DFT results

At the r2SCAN level, BaHf(BO3)2 [R-3, rhombohedral] shows a density of 5.53 g cm⁻³, an energy above the convex hull of competing phases of -38 meV atom⁻¹ and an atomisation energy per atom of 6.99 eV per atom.
At the r2SCAN level, LiNiP [P4/nmm] shows a density of 4.04 g cm⁻³, an energy above the convex hull of competing phases of 70 meV atom⁻¹, an atomisation energy per atom of 3.86 eV per atom and a D(E_F) of 0.65 per eV per atom.
According to r²SCAN, of the electrons alone, at long wavelengths, NaTl3Se4 [Cccm, orthorhombic] has a Δn of 0.479 and a refractive index n of 3.164.
At the linear response in PBEsol level, Na3Ba5Pt [I4mm, tetragonal] shows an electron-phonon coupling constant λ of 0.16.